Calculated properties

Task: estimate the r²SCAN result for V_O defect in amorphous InGaZnO$_4$ generated with a cooling rate of 270 K/ps (independent structural model 7 with 168 atoms) (remark: a learned potential made the glass; not checked against measurements).
Answer: mean energy over all O sites, relative to the most stable form found (charge +2, each only locally relaxed) 1.86 eV and standard deviation of the energy over all O sites (charge +2, each only locally relaxed) 0.77 eV